{"formula": "C6H10O6", "sg": "C2", "xc": "r2SCAN meta-GGA", "remark": "doubtful", "hole effective mass mh* harmonically averaged over directions [m_e]": 3.700}
{"formula": "Al2Te3", "sg": "I41md", "xc": "DFT-LDA", "hole effective mass mh* harmonically averaged over directions [m_e]": 0.364}
{"formula": "Ga₂Sr₃O₆", "sg": "#167", "xc": "GGA-PBEsol", "remark": "doubtful", "hole effective mass mh* harmonically averaged over directions [m_e]": 3.467}
{"formula": "CdGeCl₆", "sg": "#148", "xc": "optB86b-vdW", "remark": "doubtful", "hole effective mass mh* harmonically averaged over directions [m_e]": 1.966}